Simulation summary

orthorhombic MoNb3CN2 (space group Immm); r2SCAN+rVV10; N(E) within ~0.2 eV of E_F 0.368 states/eV per atom
tetragonal InNbTi2 (space group P4/mmm); PBEsol; N(E) within ~0.2 eV of E_F 0.987 states/eV per atom; Fermi-surface average of v_F 3.241 10⁵ m/s; polycrystalline shear modulus in the Voigt-Reuss-Hill approximation 54.75 GPa; Young's modulus E in the Hill approximation 142.7 GPa; elastic modulus C11 177.1 GPa; elastic modulus C12 106.8 GPa
tetragonal HgPb4S3Se2 (space group I4mm); r2SCAN; N(E) within ~0.2 eV of E_F 0.054 states/eV per atom
hexagonal Al2Rh3La (space group P6/mmm), using the LaAg3Al2 cell parameters; LDA (remark: doubtful); N(E) within ~0.2 eV of E_F 0.757 states/eV per atom
trigonal Ga4NAs2P (space group P3m1); LDA; N(E) within ~0.2 eV of E_F 0.076 states/eV per atom
hexagonal AlAu (space group P-6m2); PBEsol; N(E) within ~0.2 eV of E_F 0.292 states/eV per atom; Fermi-surface average of v_F 11.33 10⁵ m/s
tetragonal Al2Pt3Sc (space group P4/mmm); vdW-DF-C09; N(E) within ~0.2 eV of E_F 0.417 states/eV per atom
hexagonal LuCaS2 (space group P6_3/mmc); LDA+SOC; N(E) within ~0.2 eV of E_F 0.344 states/eV per atom
rhombohedral Al4InN2As3 (space group R3m); HSEsol; N(E) within ~0.2 eV of E_F 0.038 states/eV per atom
tetragonal Al4InAuY (space group P4/mmm); HSE06; N(E) within ~0.2 eV of E_F 0.256 states/eV per atom
tetragonal GaCo2Y3 (space group P4/mmm), using the Sc3Co2Ga cell parameters; PBEsol+SOC; N(E) within ~0.2 eV of E_F 0.615 states/eV per atom
trigonal ReMoS3Te (space group P3m1); PBEsol; N(E) within ~0.2 eV of E_F 0.409 states/eV per atom
Zn8AgAu (space group P2/m), on the lattice of Ni8AgAu; LDA; N(E) within ~0.2 eV of E_F 0.256 states/eV per atom
LaAl2Si2 (space group P-3m1); PBEsol+SOC; N(E) within ~0.2 eV of E_F 0.393 states/eV per atom
CrB-type CoY (space group Cmcm); MS-PBEl; N(E) within ~0.2 eV of E_F 0.976 states/eV per atom; Fermi-surface average of v_F 1.800 10⁵ m/s
cubic perovskite barium plumbate; PBEsol; N(E) within ~0.2 eV of E_F 0.445 states/eV per atom
MgZn2Sb2 (space group P-3m1); MS2; N(E) within ~0.2 eV of E_F 0.177 states/eV per atom
ZrIn2Ga (space group I4/mmm), at 0.5 GPa; PBEsol+SOC; N(E) within ~0.2 eV of E_F 0.302 states/eV per atom; Fermi-surface average of v_F 7.196 10⁵ m/s
cubic La3MgN (space group Pm-3m), using the MgY3N cell parameters; r2SCAN; N(E) within ~0.2 eV of E_F 0.715 states/eV per atom
Ti4MoCo3 (space group P4/mmm); PBEsol; N(E) within ~0.2 eV of E_F 0.937 states/eV per atom; polycrystalline shear modulus in the Voigt-Reuss-Hill approximation 53.06 GPa; Young's modulus E in the Hill approximation 145.6 GPa; elastic modulus C11 257.6 GPa; elastic modulus C12 199.0 GPa; elastic modulus C13 118.6 GPa
GdSnN (space group P4/nmm), at 2 GPa; HSE06; N(E) within ~0.2 eV of E_F 0.368 states/eV per atom; spin polarisation in the vicinity of the Fermi level 34.80 %; maximum local spin moment 6.923 Bohr magnetons
hexagonal Nb4B2SnTe (space group P-6m2); rev-vdW-DF2; N(E) within ~0.2 eV of E_F 0.423 states/eV per atom
cubic GaRh7 (space group Fm-3m), using the Co7Ga cell parameters; LDA (remark: doubtful); N(E) within ~0.2 eV of E_F 0.817 states/eV per atom
hexagonal TiSc2B6 (space group P6/mmm); OFR2; N(E) within ~0.2 eV of E_F 0.270 states/eV per atom